Within HSE06 hybrid DFT, the (010) surface of Fr2Zn2Te3 in C2/m (8.9 Å film) (remark: doubtful: the cells may differ in a second way, such as a distortion that only some of them made, so their differences needn't come from the stated change) is found to have a calculated bandgap energy of 2.5 eV.
The (110) surface of Ru3GeSi2 in P4/mmm (8.3 Å film) was studied in HSE06 hybrid DFT, where its vacuum work function equals 4.9 eV.
Nickel replacing zinc (4-fold site) in Al1 Ca1 Zn3 in I4mm, No. 107 (1/15 substitution) was studied in DFT (PBEsol), where its substitution energy equals -0.1 eV.
A neutral manganese vacancy in Al2 Mn1 in Fddd, No. 70 (24-atom supercell) was studied in PBEsol+DMFT, where its long-time d-shell moment in the paramagnet (maximum over sites) equals 1.727 μ_B and its maximum equal-time d-shell moment equals 2.532 μ_B.
Within r2SCAN meta-GGA, a (10-10)-oriented surface of In1 Ni3 in P63/mmc, No. 194 (t_film = 9.1 Å) is found to have a magnetization M of 0.3 μB/atom.
Tin replacing aluminum in Al1 Te4 Zn2 in P-42m, No. 111 (1/4 substitution) was studied in DFT-LDA, where its DOS within ~0.4 eV of E_F equals 0.530 states/eV per atom.
Cu substituting for S (site 1 of 3) in HfS3 in P21/m (1 in 24) was studied in r2SCAN+rVV10, where its calculated largest E_g near the Fermi energy equals 0.800 eV and its calculated E_LUMO − E_HOMO equals 0.000 eV. Measurements on undoped HfS3 (ZrSe3 type, P21/m) find an optical gap of 2.8 eV (optical absorption).
Within HISS, the (11-20) surface of ScCuIn in P63/mmc (4.5 Å film) is found to have a DOS within ~0.2 eV of E_F of 0.571 states/eV per atom.
Within DFT (PBEsol), a neutral Cr vacancy in BaCuCrAs2 in I-4m2 (25-atom cell, from the pure elements) is found to have a defect formation energy of 0.2 eV.
As4 Cd2 Ge1 in Pnma, No. 62 was studied in r2SCAN meta-GGA, where its calculated largest E_g near the Fermi energy equals 0.383 eV and its calculated E_LUMO − E_HOMO equals 0.383 eV.
Within r2SCAN meta-GGA, Al1 Ga1 S2 Se1 in Cc, No. 9 is found to have a density ρ of 3.227 g/cm^3, a nearest-neighbor distance averaged over all atoms of 2.293 Å, a cell length a of 9.724 Å, a b-axis length of 9.718 Å, a lattice parameter c of 7.122 Å and an angle between the a and c axes of the conventional cell of 132.8 °.
Titanium replacing scandium in thortveitite-type scandium digermanate in C2/m, No. 12 (1/6 substitution) was studied in Hartree-Fock, where its net magnetic moment of the simulation cell (spin only) equals 1 μ_B and its highest spin magnetic moment among all atomic sites equals 0.792 μ_B.
A (111)-oriented surface of Ga1 In8 Pt3 in Pm-3m, No. 221 (t_film = 11.1 Å) was studied in DFT (PBEsol) (remark: doubtful), where its DOS within ~0.2 eV of E_F equals 0.422 states/eV per atom.
Within PET-OMAD-S (machine-learned potential), Hg2 S3 Se1 Te1 Zn3 in Pm, No. 6 is found to have a formation enthalpy of -0.4 eV atom⁻¹.
Within r2SCAN meta-GGA, a (101)-oriented surface of Al1 Pd4 Sc5 in P4/mmm, No. 123 (t_film = 9.7 Å) is found to have an E_surf of 1.7 J/m^2.
Mn substituting for Co (next to 2 Co, 2 Fe, 6 Ni and 2 Pt) in FeCo3PtNi3 in P2/m (1 in 12) was studied in DFT (PBEsol), where its cell length a equals 5.038 Å, its b-axis length equals 3.517 Å, its lattice parameter c equals 5.075 Å, its average of the 12 shortest interatomic distances from the doping site equals 2.539 Å and its volumetric strain based on volume per atom equals 0.552 %.